Calculated properties

1. Hg3S2Se in Cc, no. 9: revPBE cell volume per atom 29.2 A^3/atom